Simulation summary

At the r2SCAN+SOC level, O3-LiFeO₂ shows an orbital contribution to the Fe magnetic moment with spins oriented along the c axis of 0.016 μ_B, an orbital contribution to the O magnetic moment with spins oriented along the c axis of 0.002 μ_B, an orbital moment μL of Fe for spins parallel to the a axis of 0.015 μ_B and an orbital moment μL of O for spins parallel to the a axis of 0.002 μ_B.
At the r2SCAN+SOC level, CoNi₅Pd₁₂ [Cmmm] shows an orbital magnetic moment of cobalt with spins along the b axis of 0.093 μ_B.
At the r2SCAN+SOC level, MoFe₂ZnN [P4/mmm] shows an orbital contribution to the N magnetic moment with spins oriented along the c axis of -0.004 μ_B and an orbital moment μL of Fe for spins parallel to the a axis of 0.059 μ_B.
At the r2SCAN+SOC level, MnFe₂ [Immm] shows an orbital moment μL of Mn for spins parallel to the a axis of 0.010 μ_B, an orbital moment μL of Fe for spins parallel to the a axis of 0.049 μ_B, an orbital contribution to the Mn magnetic moment with spins oriented along the c axis of 0.007 μ_B and an orbital contribution to the Fe magnetic moment with spins oriented along the c axis of 0.049 μ_B.
At the r2SCAN+SOC level, FeCo₅Al₄ [P4/mmm] shows an orbital contribution to the Fe magnetic moment with spins oriented along the c axis of 0.049 μ_B and an orbital moment μL of Fe for spins parallel to the a axis of 0.045 μ_B.
According to r2SCAN+SOC, Fe₂Ni [Immm] has an orbital moment μL of Fe for spins parallel to the a axis of 0.047 μ_B and an orbital magnetic moment of iron with spins along the b axis of 0.048 μ_B.
According to r2SCAN+SOC, LaCo₂In [Pmma] has an orbital moment μL of La for spins parallel to the a axis of -0.013 μ_B, an orbital moment μL of In for spins parallel to the a axis of -0.004 μ_B and an orbital magnetic moment of lanthanum with spins along the b axis of -0.018 μ_B.
At the r2SCAN+SOC level, Y2MnPt9 [P4/mmm] shows an orbital contribution to the Mn magnetic moment with spins oriented along the c axis of 0.028 μ_B and an orbital moment μL of Mn for spins parallel to the a axis of 0.024 μ_B.
At the r2SCAN+SOC level, TiNb6V [Cmmm] shows an orbital magnetic moment of titanium with spins along the b axis of -0.026 μ_B, an orbital moment μL of Ti for spins parallel to the a axis of -0.025 μ_B and an orbital moment μL of V for spins parallel to the a axis of -0.050 μ_B.
At the r2SCAN+SOC level, Y₃CrGa₃Ge₂ [P-62m] shows an orbital contribution to the Y magnetic moment with spins oriented along the c axis of -0.004 μ_B, an orbital contribution to the Cr magnetic moment with spins oriented along the c axis of -0.016 μ_B and an orbital moment μL of Cr for spins parallel to the a axis of -0.016 μ_B.
At the r2SCAN+SOC level, Ni₄Pt₃ [R3] shows an orbital contribution to the Pt magnetic moment with spins oriented along the c axis of 0.096 μ_B.
At the r2SCAN+SOC level, Mn2Fe3Zn [P4/mmm] shows an orbital contribution to the Mn magnetic moment with spins oriented along the c axis of 0.003 μ_B, an orbital contribution to the Zn magnetic moment with spins oriented along the c axis of -0.002 μ_B, an orbital moment μL of Mn for spins parallel to the a axis of 0.008 μ_B and an orbital moment μL of Zn for spins parallel to the a axis of -0.003 μ_B.
According to r2SCAN+SOC, Mn₂AgZn₉ [P4/mmm] has an orbital contribution to the Mn magnetic moment with spins oriented along the c axis of 0.011 μ_B and an orbital moment μL of Mn for spins parallel to the a axis of 0.009 μ_B.
According to r2SCAN+SOC, HfFeIr [Imma] has an orbital moment μL of Hf for spins parallel to the a axis of -0.050 μ_B, an orbital moment μL of Ir for spins parallel to the a axis of 0.044 μ_B, an orbital contribution to the Hf magnetic moment with spins oriented along the c axis of -0.040 μ_B and an orbital contribution to the Ir magnetic moment with spins oriented along the c axis of 0.051 μ_B.
At the r2SCAN+SOC level, V₂Co₂Pt [P4/mbm] shows an orbital contribution to the Co magnetic moment with spins oriented along the c axis of 0.019 μ_B and a Co orbital moment for magnetization along [110] of 0.022 μ_B.
At the r2SCAN+SOC level, stannite Cu2MnSnS4 [I-42m] shows a m_orb(Mn) for M ∥ [0 0.31 1] of 0.004 μ_B and an orbital moment μL of Mn for spins parallel to the a axis of 0.004 μ_B.
At the r2SCAN+SOC level, CoNiZn₄ [Cmmm] shows a m_orb(Co) for M ∥ [1 −0.12 0] of 0.058 μ_B and an orbital contribution to the Co magnetic moment with spins oriented along the c axis of 0.049 μ_B.
According to r2SCAN+SOC, YFe₄Al₈ [I4/mmm] has an orbital contribution to the Y magnetic moment with spins oriented along the c axis of -0.012 μ_B, an orbital contribution to the Fe magnetic moment with spins oriented along the c axis of 0.055 μ_B, an orbital moment μL of Y for spins parallel to the a axis of -0.008 μ_B and an orbital moment μL of Fe for spins parallel to the a axis of 0.049 μ_B.
At the r2SCAN+SOC level, Na₂SrMnBr₈ [P2/m] shows a m_orb(Mn) for M ∥ [0.82 0 1] of 0.044 μ_B.
According to r2SCAN+SOC, Ni₂WSe₄ [I-42m] has an orbital contribution to the Se magnetic moment with spins oriented along the c axis of 0.001 μ_B and an orbital moment μL of Se for spins parallel to the a axis of 0.002 μ_B.
At the r2SCAN+SOC level, FeTaO4 [Cmmm] shows a m_orb(Fe) for M ∥ [1 0.12 0] of 0.015 μ_B and an orbital contribution to the Fe magnetic moment with spins oriented along the c axis of 0.013 μ_B.
According to r2SCAN+SOC, Nb₄FeGa [P4/mcc] has an orbital moment μL of Fe for spins parallel to the a axis of 0.039 μ_B.
According to r2SCAN+SOC, NiIr₂Pt [I-4m2] has an orbital contribution to the Ni magnetic moment with spins oriented along the c axis of 0.007 μ_B, an orbital contribution to the Pt magnetic moment with spins oriented along the c axis of 0.018 μ_B, a Ni orbital moment for magnetization along [110] of -0.003 μ_B and a Pt orbital moment for magnetization along [110] of 0.018 μ_B.
At the r2SCAN+SOC level, MnPd₃Cu₂ [P-3m1] shows an orbital contribution to the Mn magnetic moment with spins oriented along the c axis of 0.013 μ_B and an orbital moment μL of Mn for spins parallel to the a axis of 0.015 μ_B.
At the r2SCAN+SOC level, ZrMnNi₆ [P4/mmm] shows an orbital contribution to the Mn magnetic moment with spins oriented along the c axis of 0.015 μ_B and an orbital moment μL of Mn for spins parallel to the a axis of 0.013 μ_B.
According to r2SCAN+SOC, LaScMnGe2 [I-4m2] has an orbital contribution to the Mn magnetic moment with spins oriented along the c axis of 0.009 μ_B and an orbital moment μL of Mn for spins parallel to the a axis of 0.010 μ_B.
According to r2SCAN+SOC, AcFePoO₆ [P-31c] has a m_orb(Fe) for M ∥ [0.20 0 1] of 0.013 μ_B and a m_orb(Fe) for M ∥ [1 0 −0.05] of 0.013 μ_B.
According to r2SCAN+SOC, CrRhIr₂ [Ama2] has a m_orb(Cr) for M ∥ [1 −0.12 0] of 0.063 μ_B, a m_orb(Rh) for M ∥ [1 −0.12 0] of -0.005 μ_B, a m_orb(Cr) for M ∥ [0.58 1 0] of 0.061 μ_B and a m_orb(Rh) for M ∥ [0.58 1 0] of -0.010 μ_B.
At the r2SCAN+SOC level, BaGd₂PtO₅ [P4/mbm] shows an orbital contribution to the Gd magnetic moment with spins oriented along the c axis of 0.016 μ_B and an orbital moment μL of Gd for spins parallel to the a axis of 0.017 μ_B.
At the r2SCAN+SOC level, TlMnCl₃ [Pnma] shows an orbital contribution to the Mn magnetic moment with spins oriented along the c axis of 0.005 μ_B and an orbital magnetic moment of manganese with spins along the b axis of 0.005 μ_B.
According to r2SCAN+SOC, MnVO4 [Pc] has a m_orb(Mn) for M ∥ [−0.90 0 1] of -0.016 μ_B, a m_orb(V) for M ∥ [−0.90 0 1] of -0.004 μ_B and an orbital magnetic moment of manganese with spins along the b axis of -0.011 μ_B.
According to r2SCAN+SOC, CaVO2 [R-3m] has a m_orb(V) for M ∥ [−0.11 0.07 1] of -0.025 μ_B and a m_orb(V) for M ∥ [0.50 1 0] of -0.022 μ_B.